Simulation summary

Within HISS, interstitial O in amorphous InGaZnO4 (cooled at 3 K/ps) (at a site where it rests at charge 0 as a peroxide ion, with O bonded to Zn at 1.97 Å, Ga at 2.11 Å, In at 2.29 Å, and O bonded to Zn at 2.08 Å, Zn at 2.14 Å) (remark: a learned potential made the glass; not checked against measurements, and a related check on crystals missed; one site in one model; includes a lasting rearrangement of the glass) is found to have an E_CBM - E(-2/0) of 1.53 eV and an E(-2/0) - E_VBM of 1.96 eV.